Crystal	Space group	Case	Theory	Remark	Substitution energy [eV]
O1-NiO2	P-3m1	Co substituting for Ni, 1 in 18	HSE06+D3(BJ)	doubtful: it includes the strain energy of another functional's geometry	-0.65
PbB4O7	Pmn21, orthorhombic	point defect P_{O} (site 1 of 4), 1/28 substitution	DFT-PBEsol	-	7.21
Zr2Co3Si5	C2/c, monoclinic	point defect Al_{Si} (site 1 of 3), 1/20 substitution	DFT-HSE06	-	0.59
Si2GeSn	I212121, orthorhombic	point defect Ga_{Si} (next to 2 Ge and 2 Si), 1/16 substitution	r2SCAN+rVV10	-	0.00
Hf5PtZn4	P4/mmm, tetragonal	point defect Al_{Zn} (next to 8 Hf, 1 Pt and 5 Zn), 1/16 substitution	DFT-HSE06	doubtful: it includes the strain energy of another functional's geometry	-0.14
HgGa2Po4	I-42m	Zn substituting for Ga, 1 in 10	r2SCAN+D3(BJ)+SOC	doubtful: it includes the strain energy of another functional's geometry	-0.07
low-pressure Mg3BN3	-	point defect Pd_{B}, 1/8 substitution	mBEEF	-	5.72
Ga2Se2Te	I41md	Sb substituting for Te, 1 in 6	DFT-r2SCAN	-	1.25